Compound  Symmetry  Method  Mean distance between the Sr site and its first-shell neighbors [Å]
monoclinic strontium hafnium selenide Sr2HfSe4  P21/m  DFT-HSE06  3.303
monoclinic Cs2 S1 Sr2 Te2  C2/m  DFT-r2SCAN  2.787